- O vacancy near the interface of SiO2 on polar Al0.25Ga0.75N surfaces, 1.1 Å into the amorphous SiO2 from interface 2, the N face, (000-1), of Al0.25Ga0.75N against SiO2, total charge +1, reaction: Si-H-Si → Si-Si + H on a nearby anion: r2SCAN + harmonic transition-state theory (remark: one path at one site in one model; only H's modes are counted; no tunnelling; not checked against measurements) hydrogen/deuterium rate ratio of the forward reaction at 125 °C 2.1, hydrogen/deuterium rate ratio of the forward reaction at 400 °C 1.7, hydrogen-to-deuterium isotope effect on the backward reaction rate at 125 °C 3.9, hydrogen-to-deuterium isotope effect on the backward reaction rate at 400 °C 2.4
- phosphorus at the coincidence-lattice interface between Ir(111) and the N-terminated (000-1) face of wurtzite-structure AlN, areal solute density 1/0.77 nm⁻², commensurate 4:3 surface cells, θ = 30°, ε(AlN) = 1%, 1%: DFT-r2SCAN (remark: this method missed its lab check; an idealized interface, with no sites tried inside the AlN; the fracture surfaces are metastable) effect of solute on work of separation, per solute atom, Rice-Wang (positive = cohesion-enhancing, negative = embrittling), Ir-side fracture surface carrying the solute -1.90 eV, change in the Griffith work of interfacial separation due to the solute (solute on the Ir fracture surface) -0.40 J m⁻²
- amorphous InGaZnO4, reaction In-O + H2 → In-H + H-O of one molecule with one In-O bond, at one 2.2 Å bond picked for a low transition state, with the attacked In bonded to 5 O, and the leaving O to 2 Zn and 2 In at angles of 103°, 104° and 105° to the bond: r2SCAN+rVV10 (remark: not checked against measurements; a learned potential made the glass; other bonds change too; the search is unsure in glasses with a metal; includes a lasting rearrangement of the glass) relative energy ΔE of the reactant complex (free gas + empty glass = 0) 0.93 eV
- β-Si3N4(0001) (NH2: 6.0 nm⁻², NH: 6.0 nm⁻²), band of the scissor of NH2 bonded to Si (mixed with the scissor of NH2 bonded to Hf; scissor of NH2 bonded to Hf and Si; 4 modes per cell) at the reacting site after the step N-HfCl(NH2)2* + NH3 → N-Hf(NH2)3* + HCl (earlier: HfCl4 binds at N-H and loses Cl as HCl, then NH3 replaces the grafted group's Cl with NH2, releasing HCl (twice)), lateral cell size 1.5 nm²: rev-vdW-DF2 (remark: such values missed their lab check in r2SCAN+rVV10; the product may have lower forms) intensity-weighted mean harmonic frequency 1531 cm⁻¹
- ordered Hf0.5Zr0.5O2 (space group Pc), tungsten–aluminum defect pair (W_{Hf}–Al_{Zr}), polar orthorhombic phase, Hf and Zr in alternate (001) planes, charge -1, spin 1, about C1 symmetry, nucleus: O with 1 W at 2.10 Å, 2 Zr at 2.15 to 2.27 Å and 1 Hf at 2.25 Å, 2.1 Å from the atom with the most spin: DFT-HSE06 principal component of A(¹⁷O) with the smallest absolute value 0.28 MHz, principal component of A(¹⁷O) with the second-largest magnitude -1.71 MHz, ¹⁷O A-tensor eigenvalue of largest magnitude 5.10 MHz, core-polarization contribution to the ¹⁷O isotropic hyperfine coupling constant 1.33 MHz
- amorphous SiO2 with 4.1 OH per nm², reaction O-H* + SiMe4 → O-SiMe3* + CH4 (first ligand exchange), 1.45 nm² cell: r2SCAN+rVV10 (remark: this method missed its lab check on barriers; one patch of a glass that a learned potential made; the reference surface relaxed to a lower form) activation energy from the adsorbed state 1.57 eV, TS energy relative to isolated reactants 0.95 eV, reverse barrier height measured from the adsorbed product state 2.73 eV, effective barrier with desorption included (largest climb from any state to a later one along the reaction path) 1.57 eV
- Ga1 Sb1 (space group F-43m), oxygen on an antimony site at an antiphase domain boundary lying on (110), charge state +1: PBEsol on rescaled r2SCAN geometries (VASP) (remark: not checked against measurements; the charge may not stay on the guest; may be too low, as whole planes slid) segregation energy at the site closest to the fault plane (negative = bound) -0.034 eV, segregation energy at the lowest-energy site near the fault (negative = bound) -0.064 eV
- TiC (space group Fm-3m), Be migration by the vacancy mechanism, on Ti's site, paired with a vacancy of Ti: DFT-r2SCAN Bader charge on Be at the saddle point 1.68 e, transition-state beryllium magnetic moment 0 μ_B, defect relaxation volume in the saddle-point configuration 3.2 Å³, shortest Be–C separation in the transition-state geometry 1.89 Å
- Al1 C1 V2 (space group P63/mmc), carbon-site gallium (Ga_{C}): optB86b-vdW on r2SCAN geometries (remark: not checked against measurements) defect formation energy of dissolved Ga, carbon chemical potential from diamond, Ga from its bulk 5.28 eV
- Cl-Ge(111) with one Ge-Cl bond on each topmost Ge atom, recoil ejection of GeCl from the surface, recoil: 5.81 eV to whole GeCl, direction: outward normal, Ge-Ge bonds to surface: 3, depth of group's Ge below highest atom: 2.16 Å, cell: 1.25 nm², temperature: 0 K, one trajectory: r2SCAN molecular dynamics m(GeCl) within the atomic spheres at t = 181.24 fs 0.13 μ_B, m(GeCl) within the atomic spheres at t = 221.42 fs 0.21 μ_B, m(GeCl) within the atomic spheres at t = 261.61 fs 0.25 μ_B
- a rearranged form of bare C54-TiSi2(001), after adsorbing 5.1 Br per nm², 1.57 nm² cell: r2SCAN+rVV10 (remark: a rebuilt layer, which a real surface needn't reach; from a provisional projection) ICOHP before modification, averaged over the intact back bonds to the Si and Ti neighbors of surface Ti that goes on to bind 1 added Br -1.90 eV, post-modification mean ICOHP of intact back-bonds to Si and Ti at surface Ti sites with 1 added Br -1.47 eV
- the reaction W(C6H6)* + O* → W* + cyclo[CH(O)CHCHCHCHCH]* on W(110): harmonic transition-state theory on rev-vdW-DF2 (remark: this method missed its lab check on barriers; an adsorbate's ring lies on the surface, and has nearly left its metal; the barrier may be far too high, as the path may not begin at the reactant's lowest pose; only an estimate, as no saddle converged) log10(kf/s⁻¹) at 200 °C, per site at unit coverages -13.6, log10(kf/s⁻¹) at 300 °C, per site at unit coverages -9.0, log10(kf/s⁻¹) at 400 °C, per site at unit coverages -5.7
- zinc blende GaP, phosphorus-site iodine (I_{P}): DD-RSH-CAM (remark: a charge may not be stable) emission bandwidth at 300 K for hole capture by a center of charge +1 0.33 eV
- decomposition of chemisorbed or physisorbed CH3C(C)C(C)CH2 to surface-bound CH2C(C)C(C)CH2 and H on Al/Ru-terminated RuAl(110): rev-vdW-DF2 TS C···H distance (bond cleavage) 1.39 Å, imaginary frequency of the transition state (magnitude, rigid slab) 641 cm⁻¹, net adsorbate charge at the transition state from Bader analysis -1.60 e, ΔZPE‡ (forward) -0.14 eV
- zinc-blende InP (space group F-43m), B on In's site next to interstitial H, charge 0, spin 1/2, about C3v symmetry, nucleus: In with 4 P at 2.54 to 2.55 Å, 2.54 Å from the atom with the most spin, mean of 3 alike: PBEsol on HSE06 geometries (remark: this charge is never the stable one) atomic spin population (Voronoi partitioning) 0.010 electrons
- wurtzite AlN (space group P63mc), aluminum-site vanadium, charge -1, spin 3/2, about C1 symmetry, nucleus: Al with 4 N at 1.83 to 1.91 Å, 3.12 Å from the atom with the most spin: DD-PBE0 on HSE06 geometries ²⁷Al nuclear quadrupole coupling constant (NQCC) -4.95 MHz, atomic spin population (Voronoi partitioning) 0.017 electrons
- hydroxylated monoclinic ZrO2(-111), with 4.5 bridging OH per nm², surface O atom (bonded to 3 Zr, and to Mo of the adsorbate; 0.7 Å below the adsorbate-free surface's top heavy atom) beside intact adsorbed MoOCl4, coverage 0.75 per nm²: PBEsol ΔSCF on r2SCAN+rVV10 geometries (remark: its lab check passed, but had no case like this; a bond of the surface opens) O 1s BE (vs. E_vac of the adsorbate-free surface, one-point calibration to experiment) 535.21 eV, O 1s chemical shift referenced to the substrate's own O 1s line 0.38 eV
- wurtzite GaN alloyed with Zn and Hf at 8.33% and 8.33% of the cation sites, respectively, biaxially strained (0%) (0001) film, single Ga40Zn4Hf4N48 SQS, coherent polarization reversal through the layered hexagonal phase: r2SCAN+rVV10 mean anion displacement relative to the cations 1.245 Å, effective charge of an anion over its travel -2.98 e
- 8-formula-unit SrZrO3 perovskite supercell with 1 Sc substituted for Zr and 1 F for O, relaxed to zero stress, lowest-energy configuration sampled, SG P1: r2SCAN+rVV10 (remark: not checked against measurements) Zr-site ECoN 6, largest Zr displacement magnitude u_max from ideal positions 0.13 Å, mean Sc–X distance (X = bonded atom) 2.091 Å, shortest Sc–ligand distance 2.030 Å, Sc-site ECoN 5.9, largest Sc displacement magnitude u_max from ideal positions 0.09 Å
- 2H-MoTe2 (space group P63/mmc), interstitial Cr: r2SCAN+rVV10 with HSE06 band edges (remark: a lower state may be missing; such peaks were too low in GaN) photoluminescence peak energy for radiative recombination of a valence-band hole with the defect in charge state 0 0.75 eV
- monoclinic (P21/c) HfO2 with Al on 12.5% of the cation sites and compensating vacancies on 3.12% of the O sites, clamped to the polar phase's (001) plane at -2% biaxial strain, in its own lowest orientation, one quasi-random Hf28Al4O62 cell: HSE06 on r2SCAN+rVV10 geometries (remark: not checked against measurements; a more distorted form of the stress-free polar phase is lower) ΔE_HOMO relative to the polar Pca2_1 film, aligned at the anions -0.05 eV, conduction band minimum relative to that of the polar Pca21 film (aligned at the anions) 0.10 eV
- organosilica glass (SiCOH) with Si:CH3 = 3:1 (model composition Si30C10O55H30), reaction Si-O + HBr → Si-Br + H-O of one molecule with one Si-O bond, for one 1.62 Å Si–O bond chosen for its low-energy transition state, attacked Si coordinated by 4 O, leaving O by 2 Si, Si–O–Si angle 122°: transition-state theory on r2SCAN+rVV10 (remark: not checked against measurements; the glass is a bond-switching model; may be several orders of magnitude too high; rough, as the saddle's unstable mode wasn't resolved; the attacked bond doesn't fully break; no tunnelling or back reaction) log10 of the first-order rate constant in s⁻¹ at 25 °C for a molecule adjacent to the bond -7.3, log10 of the number of reactions per bond per second at 25 °C when equilibrated with the gas at 1 bar -7.7
- interstitial C defect in the near-interface region of an Al2O3/4H-SiC(0001) stack, Al2O3/4H-SiC interface #2 (C-face, (000-1)), 1.7 Å on the amorphous Al2O3 side, neighbours 1 Al + 2 O for q = 0 and 2 Al + 1 O for q = -4: TASK (remark: one site in one model; a metastable level in HSE06; includes a wider rearrangement of the stack; involves a charge that breaks a bond of the interface's own; the defect moves or rebonds away from this site; not converged with the cell's size; the same calculation in HSE06 missed its lab check) -2/-3 CTL referenced to the 4H-SiC VBM 2.22 eV, -3/-4 CTL referenced to the 4H-SiC VBM 1.89 eV
- wurtzite ZnO (space group P63mc), oxygen-site sulfur (S_{O}), C3v-symmetric defect, net charge 0: RPBE at r2SCAN's lattice average distance between the defect S atom and 4 neighboring Zn atoms 2.236 Å
- Ni2 Si1 (space group Pnma), isolated [001] wire in vacuum, 0.76 nm in diameter,, 30 atoms/cell, cell formula Ni20Si10: DFT-r2SCAN fraction of bulk bonds broken in the ideal cut (bond cutoff 2.78 Å) 30 %, share of atoms with fewer nearest neighbours than in the bulk (ideal cut) 80 %
- beta-Ga2O3 (space group C2/m), Al on Ga's site next to Be on Ga's site, charge 0, spin 1/2, on the Ga site with 4 O at a mean 1.84 Å and the Ga site with 6 O at a mean 2.00 Å, about C1 symmetry, nucleus: Ga with 6 O at 1.94 to 2.09 Å, 4.2 Å from the atom with the most spin: PBEsol on HSE06 geometries ⁶⁹Ga quadrupole coupling constant 9.01 MHz, atomic spin population (Voronoi partitioning) 0.000 electrons
- distorted, bare (100) slab of cubic TaN, surface Ta atom (bonded to 5 N, and to O of the adsorbate; 0.6 Å below the adsorbate-free surface's top heavy atom) beside intact adsorbed SiMe3(OMe), surface concentration Γ = 0.65 nm⁻²: PBEsol ΔSCF on r2SCAN+rVV10 geometries (remark: its lab check passed, but had no case like this; the thin slab distorts; the surface is metastable, as it has a lower form; the slab is probably too thin, so it may be 0.4 eV off; its calibration, in a metal, may not carry over; at best metastable, as a reacted form is lower) Ta 4f7/2 binding energy (referenced to the Fermi level, calibrated to one measured line) 23.89 eV
- Si0.5Ge0.5(100)-(2×1), with one Cl on each dimer atom, etch step (*Ge)(*Si)(*SiCl)GeCl + Cl(g) → (*Ge)(*SiCl)GeCl2 + *Si• (Cl• breaking the Ge-Si back bond, from the Ge side), at a site where one Ge atom starts bonded to Cl at 2.16, Si at 2.41, Si at 2.47, Ge at 2.44 Å, 1.22 nm² cell: HSE06-D3(BJ)//r2SCAN+rVV10 (remark: this method missed its lab check on barriers; one random arrangement of the alloy; other bonds change too; semilocal DFT tends to lower or remove radicals' barriers; the saddle may be that of another motion) ETS − E_intermediate 0.51 eV, reverse barrier height referenced to an intermediate 1.46 eV, overall barrier (largest rise from any state to a later one) 0.51 eV
- sapphire (Al2O3), aluminum-site indium (In_{Al}), N↑ − N↓ equivalent to 1 μB at q = +1 and 0 μB at q = 0: DFT-HSE06 (remark: from an extrapolated curve; such barriers missed their lab check, and real ones can be far lower) classical hole capture barrier at charge 0 from the configuration coordinate diagram 0.15 eV, Marcus barrier height for hole trapping at the defect with charge 0 0.18 eV
- bilayer of a-Al2O3 on top of a-InGaZn4O7, Al atom (bonded to 4 O at 1.79 to 1.96 Å and 1 S at 2.29 Å; bonded to the added S; 2.2 Å into the amorphous Al2O3 from the interface) at an O vacancy with added S (charge 0; 0.1 Å into the amorphous Al2O3 from the interface) in a stack: HSE06 ΔSCF (remark: atoms' shifts narrowly missed their lab check; one small model of the interface; includes a wider rearrangement of the stack; the frozen core made Al's shifts 12% off in test molecules) Al 2p binding energy shift relative to the average inside the defect-free amorphous Al2O3 -0.34 eV
- (111) face of bare aluminum, ordered monolayer of the carboxylic acid C13H10O2 (R-COOH → RCOO* + ½ H2, R = biphenyl-4-yl), molecules packed at 3.63 per nm², 1 to a cell: rev-vdW-DF2 (remark: this kind of calculation missed its lab check) coating thickness t (highest atom of the surface before coating to highest atom of the monolayer, H ignored) 9.3 Å
- rutile SnO2, tin-site copper (Cu_{Sn}), charge state -1, 2 unpaired electrons, free-carrier scattering neglected, defect concentration 1 × 10²⁰ cm⁻³: PBEsol (partly with r2SCAN force constants) + T-matrix and Boltzmann transport (remark: the same calculation in r2SCAN missed its lab check on dopants that give free carriers; the defect's scattering is probably a little low; leaves out scattering by the defect's spin or reorientation) phonon thermal conductivity normal to the c-axis at 300 K 28.6 W/mK, κph(300 K) along c 40.4 W/mK